DFT results

orthorhombic TaV₂Si₆ in C222, Nb replacing Ta (Nb_Ta), 1/4 substitution by r²SCAN → near-Fermi-level density of states (DOS, window half-width ≈ 0.4 eV) 0.383 states/eV per atom